DFT results

crystal, space group, system, method, remark, result
Au4Cu (10-11) surface, R-3m, d_slab = 7.6 Å, GGA-PBEsol, -, density of states within about 0.2 eV of the Fermi energy 0.306 states/eV per atom
Si3CSn2, Imm2, "(010) surface, 11.8 Å film", GGA-PBEsol, doubtful, density of states within about 0.2 eV of the Fermi energy 0.228 states/eV per atom
WAlN2, P3m1, "(11-20) surface, 8.9 Å film", rSCAN, -, density of states within about 0.2 eV of the Fermi energy 0.252 states/eV per atom
molybdenum (Mo), Im-3m, "(110) face, d_slab = 4.5 Å", PBE+rVV10L, -, density of states within about 0.2 eV of the Fermi energy 1.074 states/eV per atom
TaMoC2 (100) surface, Imm2, d_slab = 4.4 Å, r²SCAN, -, density of states within about 0.2 eV of the Fermi energy 0.635 states/eV per atom
Sc2SeTe2, R-3m, -, rev-vdW-DF2, -, density of states within about 0.2 eV of the Fermi energy 0.076 states/eV per atom
BaCu2As2 (101) surface, I4/mmm, d_slab = 11.8 Å, MS2, -, density of states within about 0.2 eV of the Fermi energy 0.454 states/eV per atom
ordered WGe0.5Si1.5 (010) surface, Amm2, d_slab = 4.6 Å, GGA-PBE, -, density of states within about 0.2 eV of the Fermi energy 0.865 states/eV per atom
CuSn4, Ccce, -, GGA-PBEsol, -, density of states within about 0.2 eV of the Fermi energy 0.468 states/eV per atom
B2 rhodium aluminide (110) surface, -, d_slab = 4.2 Å, DFT-LDA, -, density of states within about 0.2 eV of the Fermi energy 0.600 states/eV per atom
FeB-type hafnium monosilicide (100) surface, -, d_slab = 10.4 Å, optB88-vdW, -, density of states within about 0.2 eV of the Fermi energy 0.533 states/eV per atom
Ni2InSb, Pmn21, "(100) surface, 3.8 Å film", GGA-PBE, -, density of states within about 0.2 eV of the Fermi energy 0.725 states/eV per atom
inverse Heusler Mn2CoSi (110) surface, -, d_slab = 4.0 Å, DFT-LDA, -, density of states within about 0.2 eV of the Fermi energy 0.778 states/eV per atom; spin polarisation in the vicinity of the Fermi level -37.67 %; largest local magnetic moment (spin contribution) 4.106 μ_B
rutile molybdenum dioxide (100) surface, P4_2/mnm, d_slab = 7.0 Å, GGA-PBE, "doubtful: the run may have ended in a false, metastable or unconverged electronic or spin state", density of states within about 0.2 eV of the Fermi energy 0.846 states/eV per atom; spin polarisation in the vicinity of the Fermi level 4.84 %; largest local magnetic moment (spin contribution) 1.169 μ_B
CoZn, P6/mmm, "(10-10) surface, 15.5 Å film", GGA-PBE, -, density of states within about 0.2 eV of the Fermi energy 0.804 states/eV per atom; spin polarisation in the vicinity of the Fermi level -61.76 %; largest local magnetic moment (spin contribution) 1.516 μ_B
CoNi2Si6 (100) surface, Immm, d_slab = 3.8 Å, r²SCAN+rVV10, doubtful, density of states within about 0.2 eV of the Fermi energy 0.286 states/eV per atom
NbW2 (100) surface, Fmmm, d_slab = 8.0 Å, vdW-DF-cx, -, density of states within about 0.2 eV of the Fermi energy 1.005 states/eV per atom
RhCoAl2 (110) surface, P4/mmm, d_slab = 8.3 Å, r²SCAN, -, density of states within about 0.2 eV of the Fermi energy 0.329 states/eV per atom; spin polarisation in the vicinity of the Fermi level -22.61 %; largest local magnetic moment (spin contribution) 1.142 μ_B
ordered W0.5Mo0.5Si2, Cmmm, -, GGA-PBE, doubtful, density of states within about 0.2 eV of the Fermi energy 0.089 states/eV per atom
Sr2CuO4 (001) surface, I4/mmm, d_slab = 18.1 Å, DFT-LDA, doubtful, density of states within about 0.2 eV of the Fermi energy 0.365 states/eV per atom
YAuGe (11-20) surface, P6_3mc, d_slab = 8.8 Å, r²SCAN+rVV10, doubtful, density of states within about 0.2 eV of the Fermi energy 0.240 states/eV per atom
Mn2AuAl, Pmmm, "(110) surface, 9.0 Å film", WC, -, density of states within about 0.2 eV of the Fermi energy 0.841 states/eV per atom; spin polarisation in the vicinity of the Fermi level -51.39 %; largest local magnetic moment (spin contribution) 3.437 μ_B
tin (Sn), Imma, "(100) face, d_slab = 8.6 Å", GGA-PBE, "doubtful: the k-mesh, or the interpolation on it, may be too coarse", density of states within about 0.2 eV of the Fermi energy 0.604 states/eV per atom
LiCd (001) surface, Fd-3m, d_slab = 11.3 Å, DFT-LDA, -, density of states within about 0.2 eV of the Fermi energy 0.330 states/eV per atom